Calculated properties

formula	symmetry	system	theory	remark	ΔHf [eV atom⁻¹]	observed
HfZrSi2O8	P1	-	PBE	-	-3.06	-
Sr4V2O7	Cmce	-	PBE+U	-	-2.88	-
Y4PSe3	Pm-3m	-	PBEsol	-	-1.85	-
Al2NP	P-3m1	-	LDA	-	-0.49	-
AgGa	R-3m	-	MACE-MPA-0 (machine-learned potential)	-	-0.02	-
Gd2Fe5Si8	P-3m1	-	PBE+U	-	-0.55	-
Zr3TiO8	Pm-3m	-	MACE-MPA-0 (machine-learned potential)	-	-3.29	-
ScBN2	P-6m2	-	SevenNet-l3i5 (machine-learned potential)	doubtful: it includes the strain energy of another functional's geometry	0.05	-
Sr2ZrSnO6	Amm2	-	PBE	-	-2.74	-
Ba2SnRuO6	Fm-3m	-	PBEsol	doubtful: it includes the strain energy of another functional's geometry	-2.00	-
ScAuCdAl	F-43m	-	PET-OMat-S (machine-learned potential)	-	-0.39	-
MgZnO2	Pmn2_1	-	r2SCAN	doubtful: it includes the strain energy of another functional's geometry	-2.29	-
V2CN	P-3m1	ferromagnetic	PBE	doubtful: it includes the strain energy of another functional's geometry	-0.60	-
ScGa3O6	R3	-	PBE	-	-2.20	-
Cd5MnSe2Te4	Cm	-	MACE-MPA-0 (machine-learned potential)	-	-0.49	-
rock-salt boron nitride	-	-	MS2	-	0.58	BN (hexagonal, P63/mmc): formation enthalpy -59.97 kcal/mol, or -1.3 eV/atom (298 K, fluorine combustion calorimetry)